LAK on r2SCAN geometries run on amorphous InGaZnO4 of low density (5.24 g/cm³), Ga atom (bonded to 4 O; 3.94 Å from the defect) at interstitial H (charge -1; as H on metal; nearest metals In at 1.8 Å, In at 2.9 Å, Zn at 3.3 Å, In at 3.4 Å and Zn at 3.5 Å) (remark: such values missed their lab check; a learned potential made the glass; usually not the lowest form at this charge) finished: quadrupole coupling C_Q of ⁷¹Ga = 14.5 MHz
HSE06-D3(BJ)//r2SCAN+rVV10 run on bare α-quartz SiO2(0001), closed by siloxane bridges, reaction MeOH → OMe* + H* (dissociative adsorption), 1.44 nm² cell (remark: one edge is a state of the slab's back; the saddle covers only part of the step; the saddle may be that of another motion) finished: computed gap of the thin slab with its surface states (at the transition state) = 6.64 eV